Calculated properties

[r2SCAN+rVV10] P6/mmm ZrB2(10-11) on Im-3 CoSb3(110): interface dipole = -0.25 eV
[r2SCAN+rVV10] P63/mmc Ru(10-11) on P6322 SrTa4O11(10-12): interface dipole = 0.65 eV